First-principles data

[r2SCAN] Cu in Fm-3m, Al-P pair (Al on Cu's site and P on Cu's site), 108-site supercell, 3.65 Å apart, on lattice sites 3.57 Å apart, sharing 4 host neighbours: shortest P-Cu interatomic distance = 2.51 Å, displacement of P from the ideal lattice site = 0.04 Å